[r2SCAN on HSE06 geometries] beta-Si3N4 (P63/m), defect pair of carbon on the nitrogen site and germanium on the silicon site (C(N)–Ge(Si)), charge 0, spin 1/2, on the N site with 3 Si at a mean 1.73 Å, about Cs symmetry, nucleus: N with 3 Si at 1.74 to 1.75 Å, 2.84 Å from the atom with the most spin, mean of 2 alike (remark: in a test radical the isotropic part was over 25% off the all-electron value): isotropic ¹⁴N hyperfine coupling a = 9.08 MHz, axial ¹⁴N hyperfine coupling b (A∥ = a + 2b) = 3.81 MHz